{"compound": "isolated neutral Co–Y atom pair", "system": "lowest state found, E(AB) − E(A) − E(B)", "method": "scalar-relativistic r²SCAN", "remark": "not checked against measurements; r2SCAN's free Co atom has a configuration that isn't the lowest in CCSD(T)", "energy relative to the separated atoms at R = 1.5 Å [eV]": 3.187, "energy relative to the separated atoms at R = 1.6 Å [eV]": 0.143, "energy relative to the separated atoms at R = 1.8 Å [eV]": -2.249, "energy relative to the separated atoms at R = 2 Å [eV]": -2.483}